* Ir6Sn5B2 in P-62m, holes: r2SCAN + SOC (remark: The undoped crystal's own electrons and holes change the coefficient by 10 μV/K or more up to 10²¹ per cm³ at 300 K, up to 10²¹ at 600 K and up to 10²¹ at 900 K, and the second set's often at heavier doping and lower temperature too. Those values, of which some even have their sign reversed, hang on the overlap, and on giving electrons and holes the same relaxation time. r2SCAN can close a real gap. HSE06 gives these bands no gap) thermopower at 600 K for a doping level of 1e+18 cm⁻³ 1 uV/K, thermopower at 600 K for a doping level of 1e+19 cm⁻³ 1 uV/K, thermopower at 600 K for a doping level of 1e+20 cm⁻³ 1 uV/K, thermopower at 600 K for a doping level of 1e+21 cm⁻³ 10 uV/K